With r²SCAN+rVV10, we obtain for the reaction Na-O + H2 → Na-H + H-O of one molecule with one Na-O bond in amorphous Na2Si2O5 (at one 2.34 Å bond picked for a low transition state and for a low product, with the attacked Na bonded to 4 O, and the leaving O to 1 Si and 3 Na at angles of 101°, 104° and 135° to the bond, with the molecule beside it, before it reacts) (remark: a learned potential made the glass) a distance between the attacked Na and the leaving O of 2.34 angstrom, a distance between the attacked Na and the attacking H of the molecule of 2.76 angstrom, a H(attacking)–H(transferred) distance of 0.75 angstrom and an O(leaving)–H(transferred) distance of 3.56 angstrom.